{"compound": "SiC", "space_group": "P3m1", "system": "N substituting for C (site 4 of 5), 1 in 20", "method": "rSCAN", "remark": "doubtful: it includes the strain energy of another functional's geometry", "energy of substitution [eV]": -0.04}
{"compound": "gallium nitride", "system": "Vac_N⁰ center, 36-atom supercell", "method": "DFT-PBE", "remark": "doubtful", "net spin magnetization integrated over the cell [Bohr magnetons]": 0.421, "maximum spin magnetic moment on a single atom [Bohr magnetons]": 0.034}
{"compound": "trigonal Cd2ZnS3", "space_group": "P3m1, #156", "system": "(11-20) facet, 8.1 Å thick", "method": "HSE06+D3(BJ)", "electron affinity χ [eV]": 3.81}
{"compound": "hexagonal lithium bismuthide", "space_group": "P63/mmc, #194", "system": "(0001) facet, 8.5 Å thick", "lab value": "bulk Li3Bi (Fm-3m): band gap 0.7 eV (thermal gap)", "method": "DFT-HSE06", "calculated Eg [eV]": 1.43}
{"compound": "CuAu-ordered GaP0.5As0.5", "space_group": "P-4m2, #115", "system": "Hg_Ga center, 25% Hg substitution", "method": "DFT-r2SCAN", "c lattice constant [Å]": 5.796, "average distance from the impurity site to the 4 nearest atoms [Å]": 2.581, "relative change in volume per atom [%]": 4.977}
{"compound": "InGa4P5", "space_group": "R3m", "system": "(11-20) surface, 7.8 Å film", "method": "DFT-PBEsol", "average nearest-neighbour interatomic distance [Å]": 2.350, "geometric slab thickness excluding atomic radii [Å]": 6.845, "min. internuclear distance [Å]": 2.319}
{"compound": "tetragonal ScYN2", "space_group": "P4/mmm, #123", "method": "PET-OMat-S (machine-learned potential)", "mean atomic volume [Å^3/atom]": 13.2}
{"compound": "trigonal MgAl2", "space_group": "P-3m1, #164", "system": "(11-20) facet, 7.4 Å thick", "method": "DFT (LDA)", "vacuum work function [eV]": 3.79}
{"compound": "trigonal KMgNiO6I", "space_group": "P312, #149", "system": "(11-20) facet, 10.4 Å thick", "method": "DFT-r2SCAN", "remark": "doubtful: two programs disagree under PBEsol", "net magnetization [μB/atom]": 0.10}
{"compound": "tetragonal ZrTi2Ga4", "space_group": "I4/mmm, #139", "system": "Nb_Zr center, on 1 of 4 sublattice sites", "method": "DFT-r2SCAN", "mean density of states in a window of roughly ±0.4 eV centred on EF [states/eV per atom]": 0.584}
{"compound": "monoclinic ordered MoSe0.75Te1.25", "space_group": "Pm, #6", "method": "DFT (LDA)", "incompressibility [GPa]": 50}
{"compound": "silver", "system": "Fe_Ag center, 12.5% Fe substitution", "method": "DFT-PBE", "length of lattice vector a [Å]": 4.110, "average distance from the impurity site to the 12 nearest atoms [Å]": 2.907, "relative change in volume per atom [%]": -2.658}
{"compound": "triclinic H5As2PO10", "space_group": "P-1, #2", "method": "r2SCAN+D3(BJ)", "enthalpy of mixing ΔH_mix from the P-1 end members H5As3O10 and H5P3O10 [meV per atom]": 51.97}
{"compound": "tetragonal VIr3", "space_group": "I4/mmm, #139", "system": "Ag_Ir center (site 2 of 2), on 1 of 24 sublattice sites", "method": "PET-MAD-S 1.6 (machine-learned potential)", "energy of substitution [eV]": 1.57}
{"compound": "Sc2CO", "space_group": "P-6m2", "method": "DFT-PBE", "mean density of states in a window of roughly ±0.2 eV centred on EF [states/eV per atom]": 0.070}
{"compound": "tetragonal zirconia", "system": "(100) facet, 10.8 Å thick", "lab value": "ZrO2 (tetragonal, P42/nmc): smallest direct gap 5.87 eV (film, nanostructure, 5 nm layers in Al2O3 nanolaminate, Al2O3 absorption subtracted, optical transmission and reflection)", "method": "DFT (LDA)", "calculated minimum vertical band gap [eV]": 3.253}
{"compound": "orthorhombic TiTa2NbO8", "space_group": "Imm2, #44", "system": "(010) facet, 3.4 Å thick", "method": "MACE-MPA-0 (machine-learned potential)", "surface energy [J m-2]": 1.10}
{"compound": "molybdenum ditelluride", "system": "Vac_Te⁰ center (site 2 of 2) in a sheet, 36-atom supercell", "method": "DFT-PBE", "z_max − z_min of the atomic positions [Å]": 4.162, "mean radial shift ⟨Δr⟩ of the defect's first neighbours (negative if inward) [Å]": 0.092, "largest host-atom relaxation distance [Å]": 0.136}
{"compound": "TaW2MoS8", "space_group": "P1", "method": "PBE+D3(BJ)", "mean atomic volume [Å^3/atom]": 17.5}
{"compound": "KNdTe2", "space_group": "R-3m", "method": "DFT-PBEsol", "mean density of states in a window of roughly ±0.2 eV centred on EF [states/eV per atom]": 1.665, "mean Fermi speed [10⁵ m/s]": 0.542, "electron spin polarization in an energy window around EF [%]": 99.71, "maximum spin magnetic moment on a single atom [Bohr magnetons]": 2.984}
{"compound": "NiCu", "system": "(101) film, about 8 Å thick ({111} on the underlying cubic axes), with Ru for the outermost Cu", "method": "DFT-PBE", "vacuum work function [eV]": 5.40}
{"compound": "rhombohedral ordered Cd0.2Zn0.8S0.6Te0.4", "space_group": "R3m, #160", "method": "PBE+D3(BJ)", "hole eff. mass (directional harmonic avg.) [m0]": 0.226}
{"compound": "anatase-type iridium oxide", "method": "AM05", "mean density of states in a window of roughly ±0.2 eV centred on EF [states/eV per atom]": 0.597}
{"compound": "orthorhombic ordered HfSn0.5Ge0.5O4", "space_group": "Immm, #71", "method": "DFT-PBEsol", "electron band mass [m0]": 0.32}
{"compound": "rhombohedral ordered Ge0.25Si0.75", "space_group": "R3m, #160", "system": "(11-20) facet, 7.8 Å thick hydrogen-passivated film", "method": "HSE06@PBE", "calculated Eg [eV]": 1.82}
{"compound": "Ta3NbSi4C8", "space_group": "I-4m2", "method": "PET-OMat-S (machine-learned potential)", "incompressibility [GPa]": 187}
{"compound": "orthorhombic Cu2Ag2In3Sn", "space_group": "Pmm2, #25", "method": "DFT-r2SCAN", "mean density of states in a window of roughly ±0.4 eV centred on EF [states/eV per atom]": 0.319}
{"compound": "monoclinic TaSnSe4", "space_group": "P2/m, #10", "system": "2D sheet, number of layers: 2", "method": "DFT (LDA)", "vacuum work function [eV]": 5.58}
{"compound": "Al3P2As", "space_group": "P3m1", "system": "(11-20) surface, 3.9 Å film", "method": "DFT (LDA)", "calculated minimum vertical band gap [eV]": 2.203}
{"compound": "FeNi2B3", "space_group": "C2/m", "method": "DFT-PBE", "mean atomic volume [Å^3/atom]": 8.0}
{"compound": "monoclinic ordered ScGa0.5Al0.5O3", "space_group": "Cm, #8", "system": "Cl_O center (next to 1 Al, 1 Ga and 2 Sc), on 1 of 24 sublattice sites", "method": "DFT-PBE", "net spin magnetization integrated over the cell [Bohr magnetons]": 1, "maximum spin magnetic moment on a single atom [Bohr magnetons]": 0.307}
{"compound": "rhombohedral Cs2ZrBr3I3", "space_group": "R3m, #160", "system": "Vac_Cs⁰ center (site 2 of 2), 36-atom supercell", "method": "DFT-r2SCAN", "calculated widest gap in the density of states around EF [eV]": 2.326, "calculated energy gap between occupied and unoccupied states [eV]": 0.000}